1. BAlNAs (space group R3m, no. 160): BEEF-vdW volume 13.2 Å3/atom